Simulation summary

With r²SCAN, we obtain for the hafnium tantalum titanium nitride HfTa2TiN2 (Pm, no. 6) a ⟨d⟩ from the Ta site to its 3 NNs of 2.169 Å.